Simulation summary

| Compound | Space group | Case | Theory | Computed band gap [eV] |
|---|---|---|---|---|
| Ba2Bi2Sn(100) surface | P4/mbm | 8.4 Å film | HSE06 | 0.00 |
| GeNaP | P63mc | - | r2SCAN | 0.84 |
| VW2(001) surface | I4/mmm | 18.5 Å film | HSE06 | 0.00 |
| GeScSe3 | Cmc21 | - | r2SCAN | 0.00 |